Computed values

Sb16Se21S3 (P-1), neutral Se vacancy, site 2i at 0.14 0.45 0.71, Se-rich
functional: r2SCAN+rVV10
defect formation energy: 1.5 eV

Ca3CoIrO6(11-20) slab (R-3c), terminated by 2 Ca, with 2 O beneath
functional: r2SCAN meta-GGA
specific surface energy: 1.0 J/m²

ordered Cd0.5Zn0.5Te (P3m1), self-localized electron
functional: r2SCAN+rVV10
remark: no self-trapped carrier was found
self-trapping energy EST: 0.00 eV

PrSn2 (Cmmm), (001) surface, ending in half a plane of Sn over Pr2Sn
functional: r2SCAN meta-GGA
vacuum work function: 4.0 eV

CeMgTl(10-10) slab (P-62m), Ce-terminated, with Tl beneath
functional: r2SCAN meta-GGA
site-projected magnetic moment of the outermost Ce atoms: 1.28 μB

zinc-blende GaAs, In–Cu complex (InGa–CuGa)
functional: r2SCAN meta-GGA
(0/−) thermodynamic transition level above the valence band edge: 0.15 eV
(−/2−) thermodynamic transition level above the valence band edge: 0.46 eV

BaGa2Ge2O8 (P21/c), Ga on Ge's site, site 4e at 0.06 0.08 0.74, in the growth that favours it most
functional: r2SCAN with HSE06 band edges
remark: further charges may be stable
formation energy at the VBM for charge state 0: 1.72 eV
formation energy at the VBM for charge state -1: 3.84 eV

cubic Y2O3 (Ia-3), vacancy–vacancy complex (VY–VO)
functional: PBE0
(−/2−) thermodynamic transition level above the valence band edge: 4.73 eV
(2−/3−) thermodynamic transition level above the valence band edge: 5.80 eV

FeAl3(101) slab (P4_2/mnm), terminated by a half layer of Al, with Al and Al beneath, from the bulk band edges
functional: HSE06 hybrid DFT
ionization energy: 4.3 eV

orthorhombic perovskite LaScO3, N-for-O substitution (NO), 8d site (0.2, 0.55, 0.7)
functional: r2SCAN with HSE06 band edges
(3+/2+) thermodynamic transition level above the valence band edge: 1.00 eV
(3+/2+) thermodynamic transition level below the conduction band edge: 4.85 eV
(0/−) thermodynamic transition level above the valence band edge: 2.11 eV
(0/−) thermodynamic transition level below the conduction band edge: 3.73 eV

SnS (Pnma)
functional: HSE06 hybrid DFT
calculated monolayer bandgap Eg: 2.22 eV

KSc2F7 (Cmmm), interstitial Sc
functional: r2SCAN with HSE06 band edges
remark: further charges may be stable
ZPL (h⁺ capture at q = +2): 5.99 eV
Franck-Condon shift dFC for capture of a hole by a center of charge +2: 1.60 eV
average phonon energy for hole capture in charge state +2: 50 meV
lower bound on the HR factor for hole capture at charge +2: 32.0
ΔEb (classical, nonradiative hole capture, q = +2): 3.00 eV
luminescence band maximum for radiative capture of a hole by the defect with charge +2: 4.39 eV